Calculated properties

SnZnCu₂SSe₃ [Cm, no. 8] (+3% biaxial strain in the (001) plane) was studied in DFT-PBEsol, where its cell volume per atom equals 22 Å³/atom. Ge2SSe [P21/m] was studied in DFT-PBEsol, where its harmonic mean of the directional hole effective masses equals 0.465 m₀. B2 IrLu (+1% biaxial strain in the (001) plane) was studied in PET-OMat-S (machine-learned potential), where its energy relative to the unstrained structure equals 2.293 meV/atom and its average in-plane stress (tensile positive) equals 2.074 GPa. HfGe2SiO8 [P3m1] was studied in DFT-PBEsol, where its average electron effective mass equals 0.53 m₀.